Simulation summary

1. adsorbed Rh(cyclo-CCHCHCHCH) on the (211) facet of rhodium: optB88-vdW//rev-vdW-DF2 (remark: the same calculation in rev-vdW-DF2 missed its lab check) formation energy referenced to solid Rh and gas-phase CH4 and H2 4.58 eV
2. CH3CH2CH/Ru(0001): rev-vdW-DF2 (remark: this method missed its lab check) formation energy relative to CH4(g) and H2(g) 1.43 eV
3. CH2N adsorbed on Si-terminated tetragonal MoSi2(112): r²SCAN+rVV10//rev-vdW-DF2 (remark: the same calculation in rev-vdW-DF2 missed its lab check) energy of formation from CH4(g), NH3(g) and H2(g) 1.16 eV
4. CH3CO on the Co/Si-terminated (110) surface of CoSi2: r²SCAN+rVV10//rev-vdW-DF2 (remark: the same calculation in rev-vdW-DF2 missed its lab check) energy of formation from CH4(g), H2O(g) and H2(g) 1.60 eV